First-principles data

* La1 Ni1 O3 [#167], vanadium on the lanthanum site, 1 out of 8: r2SCAN meta-GGA spin polarization ratio near the Fermi energy 92.92 %
* Ca2Rh4InSb3 [P-4m2], neutral Rh vacancy (site 2 of 3), 30-atom cell: vdW-DF-C09 electronic density of states near the Fermi level (within about 0.4 eV) 0.595 states/eV per atom
* Hf1 Pt1 Te6 Zr1 [#156], neutral tellurium monovacancy (VTe) (site 5 of 6), 36-atom supercell: r2SCAN+D3(BJ) average outward relaxation of the first-neighbor shell around the defect 0.117 angstrom, max. displacement of host atoms 0.118 angstrom
* ordered Mg₀.₂Hg₀.₈Te [#8], bismuth on the tellurium site (BiTe) (site 5 of 5), 1 out of 15: AM05 (remark: doubtful: it includes the strain energy of another functional's geometry) substitution energy E_sub 1.40 eV
* N2 Ra1 Th1 [#194], neutral thorium-on-radium antisite defect (ThRa), pure-element reservoirs, 32-atom supercell: DFT (PBEsol) (remark: doubtful) ΔE_f -1.83 eV
* Co5 Ni6 Rh1 Zr4 [#69]: PET-OMat-S (machine-learned potential) volume per atom 13.3 A^3/atom
* Se1 Te1 Zr1 [#11]: r2SCAN+D3(BJ) volume per atom 28.8 A^3/atom
* Al1 Pt4 Sc2 Si3 [#115], neutral scandium-on-platinum antisite defect (ScPt) (site 3 of 3), 40-atom supercell: MS-PBEl electronic density of states near the Fermi level (within about 0.4 eV) 0.479 states/eV per atom
* Ca1 La2 Ni2(100) slab [#65], 8.3 Å slab: r2SCAN meta-GGA electronic density of states near the Fermi level (within about 0.2 eV) 0.943 states/eV per atom
* La2 Pd5 Si2 [#123], neutral palladium-on-lanthanum antisite defect (PdLa) (12-fold site), 36-atom supercell: HSE06 hybrid DFT electronic density of states near the Fermi level (within about 0.4 eV) 0.417 states/eV per atom
* Cu3 Ge4 La2 Pd1 [#115], neutral palladium-on-copper antisite defect (PdCu) (5-fold site), pure-element reservoirs, 30-atom supercell: r2SCAN meta-GGA ΔE_f -0.82 eV
* Mo1 Sn2 [#140], germanium on the tin site (GeSn), 1 out of 16: DFT-LDA substitution energy E_sub 0.13 eV